DFT results

- trigonal CuBe2AlO4 (P-3m1), temperature: 300: r2SCAN+U largest principal value of the r2SCAN+U BTE lattice thermal conductivity tensor at room temperature 101.75 W/m·K, r2SCAN+U BTE mean phonon thermal conductivity at room temperature neglecting phonon-isotope scattering 87.23 W/m·K, relative weight of four-phonon processes in the scattering of heat-conducting phonons at room temperature (r2SCAN+U Boltzmann transport) 6.3 %, r2SCAN+U BTE phonon MFP at 50% thermal conductivity accumulation at room temperature 52.7 nm, a-axis lattice thermal conductivity κ_lat at room temperature (r2SCAN+U, phonon BTE) 101.75 W/m·K, lattice thermal conductivity along the b axis at room temperature (BTE, r2SCAN+U) 101.75 W/m·K
- monoclinic Cu2HfTa2WO11 (C2/c), temperature: 300: r2SCAN+U largest principal value of the r2SCAN+U BTE lattice thermal conductivity tensor at room temperature 3.21 W/m·K, r2SCAN+U BTE mean phonon thermal conductivity at room temperature neglecting phonon-isotope scattering 2.58 W/m·K, relative weight of four-phonon processes in the scattering of heat-conducting phonons at room temperature (r2SCAN+U Boltzmann transport) 13.4 %, r2SCAN+U BTE phonon MFP at 50% thermal conductivity accumulation at room temperature 9.1 nm, a-axis lattice thermal conductivity κ_lat at room temperature (r2SCAN+U, phonon BTE) 2.39 W/m·K, lattice thermal conductivity along the b axis at room temperature (BTE, r2SCAN+U) 2.16 W/m·K